Computed values

At the r²SCAN+U+rVV10 level, AuVCl6 [P21/c] (remark: the magnetic order is undecided) shows a maximum atomic magnetic moment μ_max of 1.76 Bohr magnetons, a μ_0M_s of 0.12 T and a min(E_non-FM) − E_FM of 0.0 meV per magnetic atom.

According to r²SCAN+rVV10, InGaSe [I4/mmm] has a mass density of 5.98 g/cm^3, a ΔE vs. competing phases of 123 meV/atom, an E_coh per atom of 3.12 eV/atom and a DOS at the Fermi level of 0.20 per eV per atom.